| Formula | Space group | Case | Method | Remark | Electron band mass [m₀] |
|---|---|---|---|---|---|
| AsSbI6 | R3, No. 146 | atomically thin sheet, 2 layers | PBE+D3(BJ) | - | 0.35 |
| PbSi2Ge2C5 | R3m | - | r2SCAN+rVV10 | - | 0.33 |
| SnGeSi8 | P1 | - | PBEsol | doubtful | 0.26 |
| HfSiC2 | P3m1, No. 156 | - | GLLB-SC | - | 0.84 |
| Sc2AlGaO6 | R3 | - | PBEsol | doubtful | 0.70 |
| NaLiCu2TiSe4 | P-42m, No. 111 | - | LDA | - | 1.24 |
| ZnI2O6 | P3, No. 143 | - | PBE+D3 | - | 0.76 |
| ordered W0.5Mo0.5STe | Cm, No. 8 | atomically thin sheet, 1 layer | LDA | - | 0.45 |
| ordered Ta0.5Nb0.5Br2.5Cl1.5 | P1, No. 1 | - | PBE+D3(BJ) | - | 1.93 |
| ordered In0.5Ga0.5S | R3m, No. 160 | atomically thin sheet, 2 layers | PBE+D3(BJ) | - | 0.21 |
| V4Fe4Bi3Sb | P-43m, No. 215 | - | PBEsol | doubtful: the gap is so narrow that the bands may be inverted | 0.57 |
| LaY2NbO7 | Cmcm | - | PBE | doubtful | 1.61 |
| ordered Sc0.5In0.125Al0.25Ga0.125N | P2/m, No. 10 | - | r2SCAN | - | 0.33 |
| ordered BiOI0.25Br0.75 | Pm, No. 6 | - | LDA | - | 0.69 |
| ordered Zn0.4Cd0.6S0.8Te0.2 | I-4m2, No. 119 | - | PBEsol | - | 0.10 |
| CsCrAs2Te7 | C2 | - | PBE | doubtful: the gap is so narrow that the bands may be inverted | 0.27 |